Calculated properties

clean RuAl(110), surface Ru atom (bonded to 6 Al and 4 Ru, and to Pt of the adsorbate; level with the adsorbate-free surface's top heavy atom) beside intact adsorbed Pt(MeCp)Me3, θ = 1.00 nm⁻²; PBEsol ΔSCF on r2SCAN+rVV10 geometries (remark: its lab check passed, but had no case like this; partly dissociated, with a bond stretched by over 18%; at best metastable, as a reacted form is lower); binding energy offset of the ruthenium 3d5/2 photoemission peak from the substrate's own peak: 0.10 eV